Calculations on Se substituting for I (site 1 of 2) in CsRb2YI6 in R3 (1 in 18) with MS-B86bl (remark: doubtful: it includes the strain energy of another functional's geometry) yield a substitution energy of 1.77 eV.